Computed values

With HSE06 ΔSCF on r2SCAN geometries, we obtain for the point defect Hf_In in InGaZnO4 in #10 (Ga and Zn ordered in rows, charge +1, on the In site with 6 O at 2.17 to 2.23 Å, atom: O with 2 Ga at 1.86 to 2.06 Å and 2 Zn at 2.04 Å, 5.0 Å from the defect) (remark: such values missed their lab check) an O 1s BE shift referenced to the same crystallographic site in the pristine host of 0.73 eV and an O 1s core-level binding energy shift relative to the average over O sites in the perfect crystal of 0.79 eV.